DFT results

At the HSE06@PBE level, the (100) surface of orthorhombic InGa2N3 (space group Cmc2_1) (thickness t = 5.0 Å) shows an ionization potential (IP) of 6.74 eV.
At the DFT-PBE level, a (11-20) film of CrNiTe2 (thickness ~8 Å, Se replacing the outermost Te atoms) shows an average distance from each atom to its closest neighbor of 2.513 Å, a thickness excluding van der Waals radii of 5.930 Å and a minimum distance d_min from a substitution site to any atom in the rest of the slab of 2.424 Å.
At the EAM (force field) level, the (110) surface of Fe2CoNi (space group P4/mmm) (4.1 Å film) shows a surface energy per unit area of 1.66 J m⁻².
According to DFT-PBEsol, the (110) surface of orthorhombic TiNbSi4 (space group F222) (thickness t = 6.2 Å) has a N(E) within ~0.2 eV of EF of 0.631 states/eV per atom.
According to LAK, a neutral Hf-on-Sn antisite (site 2 of 2) in HfSn3O8 (space group Cmmm) (24-atom cell) has a theoretical widest DOS gap near the Fermi level EF of 2.998 eV and a theoretical electronic gap between occupied and empty levels of 2.998 eV.
According to PBE+D3(BJ), hexagonal TaMo2SnSe8 (space group P-6m2) has a volume of 21.3 Å3/atom.
According to DFT-PBE, the (100) surface of tetragonal TaZrN (space group P4/nmm) (thickness t = 4.6 Å) has a theoretical bandgap energy of 0.00 eV.
At the DFT (r2SCAN) level, the (001) surface of tetragonal HfZr2N3 (space group I4/mmm) (thickness t = 13.7 Å) shows a WF of 1.97 eV.
At the AM05 level, a neutral vacant oxygen site (next to 1 Ge and 2 Sn) in orthorhombic ordered Sn0.5Ge0.5O2 (space group Cmmm) (relative to the pure elements, supercell of 24 atoms) (remark: doubtful: it includes the strain energy of another functional's geometry) shows a ΔEf of 3.30 eV.
At the PBE+rVV10L level, monoclinic diniobium pentoxide (space group Cm) (remark: doubtful: it includes the strain energy of another functional's geometry) shows a heat of formation of -2.69 eV atom⁻¹. In the lab, Nb2O5 (phase not stated) shows a formation enthalpy of -1940 kJ/mol (298 K).
At the hybrid DFT (HSE06) level, the (001) surface of rock-salt scandium(III) nitride (space group Fm-3m) (thickness t = 11.3 Å) shows a theoretical bandgap energy of 1.00 eV. When bulk ScN (Fm-3m) is measured, the band gap is 0.9 eV.
According to PBE+D3(BJ), a sheet of InAlS3 (space group Cm) (1 layer) (remark: doubtful) has an EA of 5.17 eV.